formula & case & method & remark & result \\
\hline
pristine Si(100) in the p(2×2) asymmetric-dimer structure & band of the N-C stretch of CH3 bonded to N (mixed with the rock of CH3 bonded to C; the lower in wavenumber of 2 such; 2 modes per cell) at the reacting site after the step Hf(NEtMe)4 → Hf(NEtMe)3* + NEtMe*, 1.2 nm² cell & rev-vdW-DF2 & not checked against measurements; the product may have lower forms & per-cell infrared absorption intensity for light polarized normal to the surface 6.7 km/mol \\
Q³ α-cristobalite SiO2(101) surface (4.9 SiOH nm⁻²) & band of the Hf-N stretch of NH2 bonded to Hf and N (mixed with the skeletal bend at NH bonded to Hf and N; one mode per cell) at the reacting site after the step O-HfCl3* + N2H4 → O-HfCl2(NHNH2)* + HCl (earlier: HfCl4 binds at O-H and loses Cl as HCl), 1.6 nm² cell & DFT (PBEsol) & not checked against measurements; the product may have lower forms; less sure, as it couples to atoms that were held & per-cell infrared absorption intensity for light polarized normal to the surface 0.0 km/mol \\
β-phase Si3N4 (0001) surface with areal densities of 6.0 NH2/nm² and 6.0 NH/nm² & band of the N-H stretch of weakly hydrogen-bonded NH bonded to two Si (mixed with the antisymmetric N-H stretch of NH2 bonded to Hf and Si; one mode per cell) at the reacting site after the step N-H* + Hf(NEtMe)4 → N-Hf(NEtMe)3* + HNEtMe, 1.5 nm² cell & DFT (PBEsol) & not checked against measurements; the product may have lower forms; rough, from few k-points & per-cell infrared absorption intensity summed over x and y in the surface plane 150 km/mol \\